Simulation summary

* PtTiW2 [Ama2]: r2SCAN+SOC electronic DOS in a window of about ±0.2 eV centered on the Fermi energy 0.841 states/eV per atom